DFT results

At the rev-vdW-DF2 level, TaZr2C2Si (P3m1) shows a DOS within ~0.4 eV of E$_F$ of 0.329 states/eV per atom.

According to DFT (r2SCAN), Nb$_3$MoO$_8$ (#65) has a DOS within ~0.4 eV of E$_F$ of 0.284 states/eV per atom, a near-E$_F$ spin polarization of -32.98 % and a max. atomic spin moment m$_s$ of 1.997 Bohr magnetons.

According to PW91, Nb$_4$CAs$_3$ (#156) has a DOS within ~0.4 eV of E$_F$ of 0.527 states/eV per atom.

At the DFT-PBE level, RbOs$_2$Se$_6$ (#227) shows a DOS within ~0.4 eV of E$_F$ of 1.007 states/eV per atom.